DFT results

Task: estimate the PET-OMat-S (machine-learned potential) result for ordered GeS0.5Se0.5 [#123].
Answer: E_f -0.19 eV per atom

Q: What does revPBE give for LiLaP2O7 [I-4m2] (remark: doubtful: it includes the strain energy of another functional's geometry)?
A: The E_f is -1.96 eV per atom.

In experiments on SiZrO4 (zircon, I41/amd), the formation enthalpy is -3.5161 eV/atom (298 K, drop solution calorimetry).
Task: estimate the PBEsol result for SiZrO4 [#65].
Answer: E_f -2.94 eV per atom

Task: estimate the WC result for SnAl3 [Cmmm].
Answer: E_f 0.16 eV per atom

Task: estimate the PET-OMat-S+D3(BJ) (machine-learned potential) result for In6Se5S [Cm].
Answer: E_f -0.51 eV per atom

Q: What does PBE give for Zn5Ga [R32]?
A: The E_f is 0.04 eV per atom.

Task: estimate the MACE-MPA-0 (machine-learned potential) result for MgCu2O3 [#36].
Answer: E_f -1.25 eV per atom

Task: estimate the PBEsol result for Mo2RuN3 [#187].
Answer: E_f -0.17 eV per atom

Task: estimate the PBEsol result for Ni2PBr [#187].
Answer: E_f -0.24 eV per atom

Task: estimate the SevenNet-0 (machine-learned potential) result for AlB5P6 [Amm2] (remark: doubtful: it includes the strain energy of another functional's geometry).
Answer: E_f 0.17 eV per atom

Q: What does r2SCAN give for Zr4C3N [#221]?
A: The E_f is -1.35 eV per atom.

Q: What does SevenNet-l3i5+D3(BJ) (machine-learned potential) give for Al4Te2SeS [P3m1]?
A: The E_f is -0.48 eV per atom.

Q: What does LDA give for Al8P2As3Sb3 [P3m1] (remark: doubtful: it includes the strain energy of another functional's geometry)?
A: The E_f is -0.33 eV per atom.

Measurements on NiSe (phase not stated) find a formation enthalpy of -0.38811 eV/atom.
Task: estimate the SevenNet-0 (machine-learned potential) result for millerite-type NiSe (remark: doubtful: it includes the strain energy of another functional's geometry).
Answer: E_f -0.29 eV per atom

Q: What does rSCAN give for GaAl6PAs6 [#8] (remark: doubtful: it includes the strain energy of another functional's geometry)?
A: The E_f is -0.64 eV per atom.

Task: estimate the PBE+D3(BJ) result for InGaTe2 [P3m1].
Answer: E_f -0.28 eV per atom

Experimentally, AuSn4 (η, PtSn4 type, Aea2) has a formation enthalpy of -39.5 kJ/mol.
Task: estimate the r2SCAN result for eta-AuSn4 [Ccce] (remark: doubtful: it includes the strain energy of another functional's geometry).
Answer: E_f 0.03 eV per atom

Task: estimate the PET-OMAD-S (machine-learned potential) result for GeSc2Te4 [#119].
Answer: E_f -0.82 eV per atom

Q: What does r2SCAN give for NbP [Pnma] (remark: doubtful: it includes the strain energy of another functional's geometry)?
A: The E_f is -0.95 eV per atom.

Task: estimate the PBE result for Sr2V2Ir4Ge3 [Cmcm].
Answer: E_f -0.34 eV per atom

Task: estimate the LDA result for LiVNbO4 [P4322] (remark: not the ground state; doubtful: it includes the strain energy of another functional's geometry).
Answer: E_f -2.62 eV per atom

Task: estimate the revPBE result for Bi2ScAlO6 [P4/mmm].
Answer: E_f -1.92 eV per atom

Task: estimate the PBEsol result for RuPdSi2 [#4].
Answer: E_f -0.65 eV per atom

Task: estimate the revTPSS result for Co2RuNi [#65] (remark: doubtful: it includes the strain energy of another functional's geometry).
Answer: E_f 0.16 eV per atom

Task: estimate the r2SCAN result for Ba3ZrPb2O9 [#123] (remark: doubtful: it includes the strain energy of another functional's geometry).
Answer: E_f -2.47 eV per atom

Q: What does PBE give for MgAuP [#189]?
A: The E_f is -0.32 eV per atom.

Task: estimate the PBE result for Hf4Zr2CP5 [#8].
Answer: E_f -1.27 eV per atom

Task: estimate the LDA result for Y3Al2InN6 [#157] (remark: doubtful: it includes the strain energy of another functional's geometry).
Answer: E_f -1.35 eV per atom

Q: What does LDA give for ordered Hg0.5Cd0.5Se0.25S0.25Te0.5 [#25]?
A: The E_f is -0.30 eV per atom.

Measurements on YAlO3 (Pnma) find a formation enthalpy of -1813.4 kJ/mol (perovskite, 298 K).
Q: What does PBE give for YAlO3 [Pnma] (remark: doubtful: it includes the strain energy of another functional's geometry)?
A: The E_f is -3.35 eV per atom.

Task: estimate the PBE result for Mn2TeSe [P3m1] (remark: doubtful: it includes the strain energy of another functional's geometry).
Answer: E_f -0.14 eV per atom

Task: estimate the PBEsol result for Sc3In2AlN6 [#156] (remark: doubtful: it includes the strain energy of another functional's geometry).
Answer: E_f -1.06 eV per atom